Q: What does DFT (r2SCAN) give for AlAg2BS4 (I-4, No. 82)?
A: The ρ is 4.26 g/cc, the E_compound − E_competing phases is 29 meV atom⁻¹ and the cohesive energy per atom is 4.02 eV/atom.